Relaxed structures from a DFT study of the reaction CH4* → CH3* + H* on Al-terminated Al3Ti(110) precovered with 8.6 CH3 per nm²

They can include metastable forms and reference structures, such as a clean host or a free molecule. Learned potentials proposed many of the starting structures, and made any amorphous part.

A slab (Al66C12H36Ti18), relaxed in rev-vdW-DF2 with the first 48 atoms held:
132
Lattice="10.842 0 0 -2.7105 12.9145 0 0 0 27.5" pbc="T T F"
Al 1.355 2.152 6
Al 4.066 2.152 6
Al 6.776 2.152 6
Al 9.487 2.152 6
Al -1.355 6.457 6
Al 1.355 6.457 6
Al 4.066 6.457 6
Al 6.776 6.457 6
Al -1.355 10.762 6
Al 1.355 10.762 6
Al 4.066 10.762 6
Al 6.776 10.762 6
Al 0 0 7.355
Ti 2.711 0 7.355
Al 5.421 0 7.355
Ti 8.132 0 7.355
Ti 0 4.305 7.355
Al 2.71 4.305 7.355
Ti 5.421 4.305 7.355
Al 8.132 4.305 7.355
Al 0 8.61 7.355
Ti 2.711 8.61 7.355
Al 5.421 8.61 7.355
Ti 8.131 8.61 7.355
Al 1.355 2.152 8.71
Al 4.066 2.152 8.71
Al 6.776 2.152 8.71
Al 9.487 2.152 8.71
Al -1.355 6.457 8.71
Al 1.355 6.457 8.71
Al 4.066 6.457 8.71
Al 6.776 6.457 8.71
Al -1.355 10.762 8.71
Al 1.355 10.762 8.71
Al 4.066 10.762 8.71
Al 6.776 10.762 8.71
Ti 0 0 10.066
Al 2.711 0 10.066
Ti 5.421 0 10.066
Al 8.132 0 10.066
Al 0 4.305 10.066
Ti 2.71 4.305 10.066
Al 5.421 4.305 10.066
Ti 8.132 4.305 10.066
Ti 0 8.61 10.066
Al 2.711 8.61 10.066
Ti 5.421 8.61 10.066
Al 8.131 8.61 10.066
Al 6.79 10.707 11.338
Al 4.123 2.136 11.444
Al 9.469 2.121 11.355
Al 1.372 2.173 11.408
Al 1.365 6.502 11.357
Al 6.726 6.472 11.428
Al 9.464 6.47 11.419
Al 1.327 10.777 11.445
Al 4.062 10.757 11.408
Al 6.81 2.131 11.591
Al 4.043 6.476 11.57
Al -1.373 10.766 11.601
Ti 2.732 0.068 12.689
Ti 0.002 4.329 12.749
Ti 5.42 4.293 12.735
Ti 8.061 8.564 12.749
Al 0.038 0.113 12.831
Al 2.695 4.176 12.833
Al -0.047 8.549 12.836
Ti 2.636 8.653 12.771
Al 5.37 8.697 12.798
Ti 5.509 12.855 12.756
Al 8.157 4.468 12.855
Al 2.745 12.796 12.864
Al 9.362 2.252 13.934
Al 1.458 6.361 13.938
Al 6.931 10.824 13.896
Al 4.226 1.998 14.244
Al 1.339 2.229 14.23
Al -1.294 6.472 14.247
Al 6.509 6.503 14.179
Al 4.122 10.756 14.21
Al 1.146 10.859 14.192
H 8.258 8.59 14.825
H 2.715 8.694 14.809
H 5.373 12.898 14.828
Al 6.66 3.612 14.899
Al 4.18 4.919 14.919
Al -0.976 12.462 14.989
C 2.569 7.6 15.079
C 8.048 9.671 15.086
C 8.327 1.039 15.162
H 3.564 7.284 15.419
H -1.814 10.071 15.369
H 7.384 1.385 15.606
H 9.025 0.858 15.999
H 1.926 7.684 15.974
H 7.441 9.57 16.001
C 6.248 7.087 16.107
H 5.618 7.992 16.115
C 4.512 1.501 16.193
C 0.959 2.612 16.189
C 1 10.428 16.173
C 4.357 10.736 16.217
H 5.384 0.829 16.277
H 0.714 3.686 16.253
C -1.098 6.566 16.255
H 0.113 9.808 16.381
H 3.641 0.922 16.541
H 7.218 7.358 16.546
H 1.877 9.858 16.504
H 5.395 10.959 16.512
H 0.094 2.056 16.579
H -0.11 6.2 16.577
H -1.206 7.602 16.618
H 4.092 9.762 16.658
H 3.716 11.501 16.686
H 1.815 2.406 16.849
H 8.399 3.614 16.817
C 7.299 3.659 16.778
C 3.634 4.958 16.825
H 8.991 5.946 16.762
H 5.786 6.353 16.78
H 0.944 11.325 16.81
C -1.707 12.309 16.825
H 8.057 12.537 16.841
H 4.652 2.328 16.903
H 2.683 4.432 16.981
H 3.522 5.982 17.209
H -1.568 11.303 17.244
H 6.985 4.588 17.277
H 6.909 2.813 17.364
H 4.396 4.457 17.443
H 1.5 0.109 17.499
